## Lu(OH)2Cl in P21/m
r²SCAN+rVV10 results
rms displacement of Lu along the a axis at 298 K: 0.072 Å
root-mean-square displacement of lutetium atoms along b at 298 K: 0.064 Å
root mean square atomic displacement (Lu, ∥ c, 298 K): 0.088 Å
rms displacement of O along the a axis at 298 K: 0.081 Å
root-mean-square displacement of oxygen atoms along b at 298 K: 0.086 Å
root mean square atomic displacement (O, ∥ c, 298 K): 0.088 Å